Simulation summary

rock-salt barium oxide (Fm-3m, #225) / a search for surface states (r2SCAN) / calculated reach of empty surface states into the gap: 0.00 eV / calculated reach of filled surface states into the gap: 0.00 eV / calculated part of the gap that surface states fill: 0.00 eV
MgBeTe2 (I-42d, #122) / a search for surface states (r2SCAN) (remark: may differ on a face or cut of like energy) / calculated reach of empty surface states into the gap: 0.00 eV / calculated reach of filled surface states into the gap: 0.00 eV / calculated part of the gap that surface states fill: 0.00 eV
Cu3AuIn4Te8 (P1) / a search for surface states (r2SCAN+rVV10) (remark: may differ on a face or cut of like energy; a narrow gap among heavy atoms, without spin-orbit coupling) / calculated reach of empty surface states into the gap: 0.00 eV / calculated reach of filled surface states into the gap: 0.00 eV / calculated part of the gap that surface states fill: 0.00 eV
pyrochlore erbium hafnate / a search for surface states (r2SCAN) (remark: a learned potential puts a cut that couldn't be used 0.32 J/m² lower; 4f levels left out) / calculated reach of empty surface states into the gap: 1.14 eV / calculated reach of filled surface states into the gap: 0.70 eV / calculated part of the gap that surface states fill: 1.84 eV
CuGa2AsTe2 (I-4m2, #119) / a search for surface states (r2SCAN) (remark: a narrow gap among heavy atoms, without spin-orbit coupling) / calculated reach of empty surface states into the gap: 0.00 eV / calculated reach of filled surface states into the gap: 0.00 eV / calculated part of the gap that surface states fill: 0.00 eV
PrInS2 (R-3m, #166) / a search for surface states (r2SCAN+rVV10) (remark: 4f levels left out) / calculated reach of empty surface states into the gap: 0.00 eV / calculated reach of filled surface states into the gap: 0.00 eV / calculated part of the gap that surface states fill: 0.00 eV
BiRhS (P2_13, #198) / a search for surface states (r2SCAN) (remark: a narrow gap among heavy atoms, without spin-orbit coupling) / calculated reach of empty surface states into the gap: 0.19 eV / calculated reach of filled surface states into the gap: 0.19 eV / calculated part of the gap that surface states fill: 0.38 eV
rock-salt strontium telluride / a search for surface states (r2SCAN+rVV10) / calculated reach of empty surface states into the gap: 0.00 eV / calculated reach of filled surface states into the gap: 0.00 eV / calculated part of the gap that surface states fill: 0.00 eV